Calculated properties

Ir1 Ru3 Zr4 (space group Pmmm); DFT-r2SCAN; volume-normalized absorption cross section of a small nanosphere in water (400–700 nm) 12 μm²/μm³; volume-normalized absorption cross section of a small nanosphere in water (700–1350 nm) 5.3 μm²/μm³
Ag1 Mg5 Rh2 (space group Pbam); DFT-r2SCAN; volume-normalized absorption cross section of a small nanosphere in water (400–700 nm) 19 μm²/μm³; volume-normalized absorption cross section of a small nanosphere in water (700–1350 nm) 6.5 μm²/μm³
Pt1 Rh1 Ru1 Ti1 (space group Pmmm); DFT-r2SCAN; volume-normalized absorption cross section of a small nanosphere in water (400–700 nm) 6.6 μm²/μm³; volume-normalized absorption cross section of a small nanosphere in water (700–1350 nm) 3.2 μm²/μm³
As1 Ba1 O1 Sn1 (space group P6_3mc); r2SCAN+rVV10; volume-normalized absorption cross section of a small nanosphere in water (400–700 nm) 12 μm²/μm³; volume-normalized absorption cross section of a small nanosphere in water (700–1350 nm) 12 μm²/μm³
Sb1 Se3 Y4 (space group Cmmm); r2SCAN+rVV10; volume-normalized absorption cross section of a small nanosphere in water (400–700 nm) 22 μm²/μm³; volume-normalized absorption cross section of a small nanosphere in water (700–1350 nm) 18 μm²/μm³
Cr1 Fe2 Ni9 (space group P4/mmm); DFT-r2SCAN; volume-normalized absorption cross section of a small nanosphere in water (400–700 nm) 11 μm²/μm³; volume-normalized absorption cross section of a small nanosphere in water (700–1350 nm) 3.3 μm²/μm³
Al1 Cu3 Zn2 (space group Cmmm); DFT-r2SCAN; volume-normalized absorption cross section of a small nanosphere in water (400–700 nm) 16 μm²/μm³; volume-normalized absorption cross section of a small nanosphere in water (700–1350 nm) 3.9 μm²/μm³
Ca3Ir4Si4 (space group I-43m); DFT-r2SCAN; volume-normalized absorption cross section of a small nanosphere in water (400–700 nm) 20 μm²/μm³; volume-normalized absorption cross section of a small nanosphere in water (700–1350 nm) 7.7 μm²/μm³
Au4 Y1 Zn1 (space group C2/m); DFT-r2SCAN; volume-normalized absorption cross section of a small nanosphere in water (400–700 nm) 25 μm²/μm³; volume-normalized absorption cross section of a small nanosphere in water (700–1350 nm) 3.5 μm²/μm³
Sc1 Se4 Te1 (space group C2/m); r2SCAN+rVV10; volume-normalized absorption cross section of a small nanosphere in water (400–700 nm) 6.0 μm²/μm³; volume-normalized absorption cross section of a small nanosphere in water (700–1350 nm) 5.8 μm²/μm³
Sc4NiB14 (space group P4/mnc); DFT-r2SCAN; volume-normalized absorption cross section of a small nanosphere in water (400–700 nm) 17 μm²/μm³; volume-normalized absorption cross section of a small nanosphere in water (700–1350 nm) 7.3 μm²/μm³
Co1 Cu1 Pt1 (space group P4/nmm); DFT-r2SCAN; volume-normalized absorption cross section of a small nanosphere in water (400–700 nm) 15 μm²/μm³; volume-normalized absorption cross section of a small nanosphere in water (700–1350 nm) 3.3 μm²/μm³